tetragonal CsRbSr2P2 (space group P4mm), using the CsRbSr2As2 cell parameters; DFT (LDA); computed E_gap: 0.85 eV